the aqueous cleavage of the Si-O bond of Si(OH)3-OPO(OH)2 (a cluster model of phosphosilicate glass) by water, 3 further explicit waters, in pure water, associative path | PBE0-D3(BJ)/SMD//B3LYP-D4 (remark: this method missed its lab check) | Gibbs free energy barrier at 25 °C (largest rise from the reactants or any preceding minimum): 49.6 kJ mol⁻¹ | log10 of the pseudo-first-order Eyring rate constant per bond in s⁻¹ at 25 °C in pure water: 4.1
Si–N bond rupture upon HF attack on the silicon nitride model compound Si(NH$_2$)$_2$F-NHSiH$_3$ in aqueous media, 6 additional explicit water molecules, 1 M etchant, associative mechanism | r2SCAN-D4/SMD//B3LYP-D4 (remark: this method missed its lab check; probably overstates the barrier, as another protonated group would leave first; ωB97M-V's Si-N barriers are far below those from measured etch rates) | Gibbs free energy barrier at 25 °C (largest rise from the reactants or any preceding minimum): 54.6 kJ mol⁻¹ | per-bond log10 TST rate (rate in s⁻¹) for 1 M etchant at T = 25 °C: 3.2
wet-etch step in which liquid water breaks the Si-C bond of Si(CH$_2$SiH$_3$)F$_2$-CH$_2$SiH$_3$ (cluster model for SiC or SiCO), 3 additional explicit water molecules, pure water, direct pathway without an adduct | ωB97M-V/SMD//B3LYP-D4 (remark: this method missed its lab check) | Gibbs free energy barrier at 25 °C (largest rise from the reactants or any preceding minimum): 170.2 kJ mol⁻¹ | log10 of the pseudo-first-order Eyring rate constant per bond in s⁻¹ at 25 °C in pure water: -17.0
H$_3$PO$_4$-mediated Sc–O bond scission in the Sc$_2$O$_3$ model cluster Sc(OH)F(H$_2$O)-OSc(OH)$_2$(H$_2$O) in water, plus 3 explicit H2O, etchant conc. 1 M, route beginning with attachment of the incoming group to the metal | PBE0-D3(BJ)/SMD//B3LYP-D4 (remark: this method missed its lab check; rough, as its top isn't a saddle; the metal has fewer neighbors than in many solids, so may react far more easily than its film; the metal may hold too few waters; ωB97M-V's barriers on metals are below measured ones; forms with a further bridge, which can be much lower, were left out) | Gibbs free energy barrier at 25 °C (largest rise from the reactants or any preceding minimum): 23.5 kJ mol⁻¹ | per-bond log10 TST rate (rate in s⁻¹) for 1 M etchant at T = 25 °C: 8.7
Si–N bond cleavage by aqueous HF$_2$⁻ in the silicon nitride cluster model Si(NH$_2$)$_2$F-NHSiH$_3$, 3 additional explicit water molecules, 1 M etchant, associative mechanism, second alternative to the lowest pathway found | DLPNO-CCSD(T)/CBS//B3LYP-D4 plus ωB97M-V/SMD solvation (remark: this method missed its lab check; ωB97M-V's Si-N barriers are far below those from measured etch rates) | Gibbs free energy barrier at 25 °C (largest rise from the reactants or any preceding minimum): 74.6 kJ mol⁻¹
oxidation of the Si-H bond in the SiGe cluster model Si(GeH$_3$)$_2$(OH)-H by aqueous peracetic acid, explicit solvation by 3 extra waters, 1 molar etchant, oxidation in more than one elementary step | r2SCAN-D4/SMD//B3LYP-D4 (remark: this method missed its lab check) | Gibbs free energy barrier at 25 °C (largest rise from the reactants or any preceding minimum): 57.5 kJ mol⁻¹ | per-bond log10 TST rate (rate in s⁻¹) for 1 M etchant at T = 25 °C: 2.7
OH⁻-induced Si–C bond scission in Si(OH)$_2$F–CH$_3$ (low-k OSG cluster model) in aqueous solution, 3 additional explicit water molecules, 1 M etchant, associative mechanism | ωB97M-V/C-PCM//B3LYP-D4 (remark: this method missed its lab check) | Gibbs free energy barrier at 25 °C (largest rise from the reactants or any preceding minimum): 132.6 kJ mol⁻¹ | per-bond log10 TST rate (rate in s⁻¹) for 1 M etchant at T = 25 °C: -10.4
aqueous cleavage of the Si-O bond of SiF2-O in the ring SiF2O(SiH2O)2 (a cluster model of strained SiO2) by HF with H3O⁺, associative mechanism, 3 additional explicit waters, preformed etchant complex at 1 mol/L | LC-ωPBE-D3(BJ)/SMD//B3LYP-D4 (remark: this method missed its lab check) | Gibbs free energy barrier at 25 °C (largest rise from the reactants or any preceding minimum): 65.7 kJ mol⁻¹ | log10 of the per-bond transition state theory rate in s⁻¹ at 25 °C with 1 M preformed etchant complex: 1.3
the aqueous cleavage of the Si-O bond of Si((CH2)3NH2)(OH)2-OSiH3 (a cluster model of a low-k film or a silane's monolayer) by OH⁻, 3 further explicit waters, etchant at 1 mol/L, associative path | r2SCAN-D4/SMD//B3LYP-D4 (remark: this method missed its lab check) | Gibbs free energy barrier at 25 °C (largest rise from the reactants or any preceding minimum): 63.4 kJ mol⁻¹ | per-bond log10 TST rate (rate in s⁻¹) for 1 M etchant at T = 25 °C: 1.7
aqueous-phase Si–C scission by HF in the Si(CH$_2$SiH$_3$)(OH)$_2$-CH$_2$SiH$_3$ cluster model of SiC or SiCO, dissociative reaction path, 1 M etchant, 3 added explicit waters | ωB97M-V/C-PCM//B3LYP-D4 (remark: this method missed its lab check) | Gibbs free energy barrier at 25 °C (largest rise from the reactants or any preceding minimum): 154.8 kJ mol⁻¹ | per-bond log10 TST rate (rate in s⁻¹) for 1 M etchant at T = 25 °C: -14.3
hydrolytic scission of the Si–N linkage of Si(OH)$_3$-NHSiH$_3$, a molecular model of silicon nitride, facilitated by F⁻ in aqueous medium, with 3 extra explicit water molecules and 1 M etchant, via an associative route other than the lowest route identified | ωB97M-V/SMD//B3LYP-D4 (remark: this method missed its lab check; ωB97M-V's Si-N barriers are far below those from measured etch rates) | Gibbs free energy barrier at 25 °C (largest rise from the reactants or any preceding minimum): 89.5 kJ mol⁻¹
the aqueous cleavage of the Ge-O bond of GeF3-OSiH3 (a cluster model of SiGe's oxide) by HF, 3 further explicit waters, etchant at 1 mol/L, an alternative to the lowest path found, associative path | ωB97M-V/C-PCM//B3LYP-D4 (remark: this method missed its lab check; rough, as a constrained structure stands in for a saddle) | Gibbs free energy barrier at 25 °C (largest rise from the reactants or any preceding minimum): 47.2 kJ mol⁻¹
aqueous cleavage of the Ti-O bond of Ti(OH)3-OSi(OH)3 (a cluster model of a silicate of Ti) by water, hydrolysis in pure H₂O, 3 explicit waters in addition to the reactants | PBE0-D3(BJ)/SMD//B3LYP-D4 (remark: this method missed its lab check; the metal has fewer neighbors than in many solids, so may react far more easily than its film; the metal may hold too few waters; ωB97M-V's barriers on metals are below measured ones; forms with a further bridge, which can be much lower, were left out) | Gibbs free energy barrier at 25 °C (largest rise from the reactants or any preceding minimum): 27.6 kJ mol⁻¹ | log10 of the pseudo-first-order Eyring rate constant per bond in s⁻¹ at 25 °C in pure water: 8.0
Si–O bond scission in SiF$_3$-OSiH$_3$, a molecular model of SiO$_2$, via acidic hydrolysis with H$_3$O⁺ in water, 3 additional explicit water molecules, 1 M etchant, associative mechanism | ωB97M-V/C-PCM//B3LYP-D4 (remark: this method missed its lab check; probably too high, as the hydronium must stay beside the bond) | Gibbs free energy barrier at 25 °C (largest rise from the reactants or any preceding minimum): 93.6 kJ mol⁻¹ | per-bond log10 TST rate (rate in s⁻¹) for 1 M etchant at T = 25 °C: -3.6
the aqueous cleavage of the Si-N bond of Si(OH)2-NH in the ring Si(OH)2NH(SiH2NH)3 (a cluster model of silicon nitride) by OH⁻, 3 further explicit waters, etchant at 1 mol/L, associative path | r2SCAN-D4/SMD//B3LYP-D4 (remark: this method missed its lab check; ωB97M-V's Si-N barriers are far below those from measured etch rates) | Gibbs free energy barrier at 25 °C (largest rise from the reactants or any preceding minimum): 65.9 kJ mol⁻¹ | per-bond log10 TST rate (rate in s⁻¹) for 1 M etchant at T = 25 °C: 1.2
aqueous cleavage of the Ti-N bond of Ti(NH2)3-NHTi(NH2)3 (a cluster model of a nitrogen-rich nitride of Ti) by OH⁻, 1 M etchant, +3 explicit H2O, hydrolytic cleavage | ωB97M-V/C-PCM//B3LYP-D4 (remark: this method missed its lab check; the metal has fewer neighbors than in many solids, so may react far more easily than its film; the metal may hold too few waters; ωB97M-V's barriers on metals are below measured ones; forms with a further bridge, which can be much lower, were left out) | Gibbs free energy barrier at 25 °C (largest rise from the reactants or any preceding minimum): 33.1 kJ mol⁻¹ | per-bond log10 TST rate (rate in s⁻¹) for 1 M etchant at T = 25 °C: 7.0
aqueous cleavage of the Ge-O bond of Ge(OH)3-OSiH3 (a cluster model of SiGe's oxide) by NH2OH (by its O), 3 additional explicit water molecules, 1 M etchant, associative mechanism | ωB97M-V/SMD//B3LYP-D4 (remark: this method missed its lab check) | Gibbs free energy barrier at 25 °C (largest rise from the reactants or any preceding minimum): 60.1 kJ mol⁻¹ | per-bond log10 TST rate (rate in s⁻¹) for 1 M etchant at T = 25 °C: 2.3 | log10 of the bimolecular Eyring rate constant per bond (L mol⁻¹ s⁻¹, 25 °C, dilute limit): 2.3
aqueous-phase silicon–nitrogen bond hydrolysis assisted by H$_3$PO$_4$ in silicon nitride modeled as the Si(NH$_2$)$_2$F-NHSiH$_3$ cluster, with 3 extra explicit water molecules and 1 M etchant, via an associative route other than the lowest route identified | LC-ωPBE-D3(BJ)/SMD//B3LYP-D4 (remark: this method missed its lab check; ωB97M-V's Si-N barriers are far below those from measured etch rates) | Gibbs free energy barrier at 25 °C (largest rise from the reactants or any preceding minimum): 99.9 kJ mol⁻¹
the aqueous cleavage of the Si-Sn bond of SiF3-SnH3 (a cluster model of SiGeSn) by HF, 3 further explicit waters, etchant at 1 mol/L, associative path | PBE0-D3(BJ)/SMD//B3LYP-D4 (remark: this method missed its lab check) | Gibbs free energy barrier at 25 °C (largest rise from the reactants or any preceding minimum): 57.4 kJ mol⁻¹ | per-bond log10 TST rate (rate in s⁻¹) for 1 M etchant at T = 25 °C: 2.7
aqueous Ge–Ge bond scission in the Ge model cluster GeH$_2$(GeH$_3$)–GeH$_3$ by H$_3$PO$_4$, 3 added explicit waters, c(etchant) = 1 mol/L, direct no-adduct path instead of the lowest path located | r2SCAN-D4/SMD//B3LYP-D4 (remark: this method missed its lab check; ωB97M-V's barriers for Ge and SiGe are far above those from measured etch rates) | Gibbs free energy barrier at 25 °C (largest rise from the reactants or any preceding minimum): 164.4 kJ mol⁻¹
Ge-Si bond oxidation by H$_2$O$_2$(aq) (SiGe under native oxide, cluster model Ge(OSiH$_3$)(SiH$_3$)$_2$-SiH$_3$), with 3 more explicit water molecules and 1 mol dm⁻³ etchant, oxidation in more than one step, not the most favourable route found | LC-ωPBE-D3(BJ)/SMD//B3LYP-D4 (remark: this method missed its lab check; ωB97M-V's barriers for Ge and SiGe are far above those from measured etch rates) | Gibbs free energy barrier at 25 °C (largest rise from the reactants or any preceding minimum): 120.2 kJ mol⁻¹
hydrolytic cleavage of the Si-C bond in aqueous Si(OSiH$_3$)$_3$-CH$_3$ (a cluster representing a low-k OSG dielectric), microsolvated by 3 additional waters, in pure water, associative channel | r2SCAN-D4/SMD//B3LYP-D4 (remark: this method missed its lab check) | Gibbs free energy barrier at 25 °C (largest rise from the reactants or any preceding minimum): 185.2 kJ mol⁻¹ | log10 of the pseudo-first-order Eyring rate constant per bond in s⁻¹ at 25 °C in pure water: -19.7
In–N bond cleavage in In(OH)$_2$(H$_2$O)-NHIn(OH)$_2$(H$_2$O) (a cluster model of InN) by F⁻ in aqueous solution, plus 3 explicit H2O, etchant conc. 1 M, route beginning with attachment of the incoming group to the metal | r2SCAN-D4/SMD//B3LYP-D4 (remark: this method missed its lab check; the metal has fewer neighbors than in many solids, so may react far more easily than its film; the metal may hold too few waters; ωB97M-V's barriers on metals are below measured ones; forms with a further bridge, which can be much lower, were left out) | Gibbs free energy barrier at 25 °C (largest rise from the reactants or any preceding minimum): 70.1 kJ mol⁻¹ | per-bond log10 TST rate (rate in s⁻¹) for 1 M etchant at T = 25 °C: 0.5
aqueous Ge-Si scission with OH⁻ as the etching species (GeH$_2$(OH)-SiH$_3$ cluster for SiGe), 3 additional explicit water molecules, 1 M etchant, associative mechanism | DLPNO-CCSD(T)/CBS//B3LYP-D4 plus ωB97M-V/SMD solvation (remark: this method missed its lab check; ωB97M-V's barriers for Ge and SiGe are far above those from measured etch rates) | Gibbs free energy barrier at 25 °C (largest rise from the reactants or any preceding minimum): 96.3 kJ mol⁻¹ | per-bond log10 TST rate (rate in s⁻¹) for 1 M etchant at T = 25 °C: -4.1
Si–Si bond rupture in aqueous medium with OH⁻ as the etching species (silicon represented by the cluster Si(SiH$_3$)F$_2$–SiH$_3$), 3 additional explicit water molecules, 1 M etchant, associative mechanism | ωB97M-V/C-PCM//B3LYP-D4 (remark: this method missed its lab check) | Gibbs free energy barrier at 25 °C (largest rise from the reactants or any preceding minimum): 39.7 kJ mol⁻¹ | per-bond log10 TST rate (rate in s⁻¹) for 1 M etchant at T = 25 °C: 5.8
HF-mediated Ge–Si bond scission in the SiGe model cluster Ge(OH)$_2$F-SiH$_3$ in water, 3 additional explicit water molecules, 1 M etchant, associative mechanism | LC-ωPBE-D3(BJ)/SMD//B3LYP-D4 (remark: this method missed its lab check; ωB97M-V's barriers for Ge and SiGe are far above those from measured etch rates) | Gibbs free energy barrier at 25 °C (largest rise from the reactants or any preceding minimum): 196.1 kJ mol⁻¹ | per-bond log10 TST rate (rate in s⁻¹) for 1 M etchant at T = 25 °C: -21.6
aqueous cleavage of the Si-N bond of SiCl(OH)2-NHSiH3 (a cluster model of nitride with leftover Cl) by H3PO4, 3 additional explicit water molecules, 1 M etchant, associative mechanism | r2SCAN-D4/SMD//B3LYP-D4 (remark: this method missed its lab check; ωB97M-V's Si-N barriers are far below those from measured etch rates) | Gibbs free energy barrier at 25 °C (largest rise from the reactants or any preceding minimum): 38.5 kJ mol⁻¹ | per-bond log10 TST rate (rate in s⁻¹) for 1 M etchant at T = 25 °C: 6.1
HF$_2$⁻-induced splitting of the Si–Si linkage in Si(SiH$_3$)$_2$(OH)-SiH$_3$ (a molecular model of silicon) in water with NH$_4$⁺ present, associative route in 1 M pre-associated etchant with 3 extra explicit solvent waters, an alternative to the lowest-lying route located | PBE0-D3(BJ)/SMD//B3LYP-D4 (remark: this method missed its lab check; rough, as a constrained structure stands in for a saddle) | Gibbs free energy barrier at 25 °C (largest rise from the reactants or any preceding minimum): 85.3 kJ mol⁻¹
aqueous oxidation of the Si-Si bond of SiH(SiH3)2-SiH3 (a cluster model of silicon) by H2O2 with F⁻, stepwise oxidation mechanism, with 3 additional explicit waters, etchant as a preformed complex at 1 M | PBE0-D3(BJ)/SMD//B3LYP-D4 (remark: this method missed its lab check) | Gibbs free energy barrier at 25 °C (largest rise from the reactants or any preceding minimum): 94.8 kJ mol⁻¹ | log10 of the per-bond transition state theory rate in s⁻¹ at 25 °C with 1 M preformed etchant complex: -3.8
aqueous cleavage of the Si-Br bond of Si(SiH3)3-Br (a cluster model of silicon after a halogen's etch) by water (helped by F⁻), 3 added explicit waters, c(etchant) = 1 mol/L, direct no-adduct path instead of the lowest path located | PBE0-D3(BJ)/SMD//B3LYP-D4 (remark: this method missed its lab check; rough, as a constrained structure stands in for a saddle) | Gibbs free energy barrier at 25 °C (largest rise from the reactants or any preceding minimum): 34.4 kJ mol⁻¹
acidic hydrolysis of the SiC or SiCO cluster model SiF$_3$-CH$_2$SiH$_3$ at its Si–C bond by H$_3$O⁺ in the aqueous phase, with 3 extra explicit water molecules and 1 M etchant, via an associative route other than the lowest route identified | ωB97M-V/SMD//B3LYP-D4 (remark: this method missed its lab check; probably too high, as the hydronium must stay beside the bond) | Gibbs free energy barrier at 25 °C (largest rise from the reactants or any preceding minimum): 186.2 kJ mol⁻¹
Si–O bond scission in Si(OH)$_3$-OSi(OH)$_3$, a molecular model of SiO$_2$, via acidic hydrolysis with H$_3$O⁺ in water, 1 further explicit water, etchant at 1 mol/L, associative path | DLPNO-CCSD(T)/CBS//B3LYP-D4 plus ωB97M-V/SMD solvation (remark: this method missed its lab check; with so few waters the separated reactants lie too high, so the etchant seems too reactive) | Gibbs free energy barrier at 25 °C (largest rise from the reactants or any preceding minimum): 87.4 kJ mol⁻¹ | per-bond log10 TST rate (rate in s⁻¹) for 1 M etchant at T = 25 °C: -2.5